Compound; Symmetry; Case; Method; Result
As4 Ge1 Mg1 Si1 Zn1; I4̄, #82; [110] axis strained by +2.4%, remaining dimensions unchanged; r²SCAN; "ΔE vs. the undeformed cell 4.797 meV/atom; uniaxial stress (tension positive) 2.726 GPa"
stannite copper zinc germanium selenide; -; (100) plane strained biaxially by +2%; LDA; "ΔE vs. the undeformed cell 4.347 meV/atom; half-trace of the in-plane stress tensor (compression negative) 1.654 GPa"